First-principles data

Crystal & System & Theory & Remark & Thermodynamic charge-state transition energy (+1/-1) measured from the valence band top of amorphous Al2O3 [eV] \\
\hline
interstitial H near the a-Al2O3/a-SiO2 interface & z = 0.3 Å into a-SiO2 (z = 0 at interface 2), nearest bonded atoms 1 O at q = +1 and 1 Al at q = -1 & HISS & one site in one model; its depth differs with its charge; the same calculation in HSE06 missed its lab check & 4.57 \\